Calculations on H2 adsorbed on amorphous HfO2 (6.7 OH/nm²) after O-H* + RuCp2 → O-Ru(C5H5)* + CpH (lateral cell area 1.19 nm², under 10 Pa of gas) with transition-state theory on HSE06-D3(BJ)//r²SCAN+rVV10 (remark: not checked against measurements; one patch of a glass that a learned potential made; the reference surface relaxed to a lower form) yield a lg θ_eq for molecular adsorption at 250 °C, with no reactions considered of -8.6.
With transition-state theory on rev-vdW-DF2//r²SCAN+rVV10, we obtain for dichlorobis(cyclopentadienyl)hafnium adsorbed on a full inhibitor layer of butanethiol (bound by BuSH → C4H9S* + ½ H2; 6.1 per nm²) on clean W(110) (lateral cell area 1.48 nm², under 10 Pa of gas) (remark: not checked against measurements; with estimated vibrations) a lg θ_eq for molecular adsorption at 250 °C, with no reactions considered of -11.4.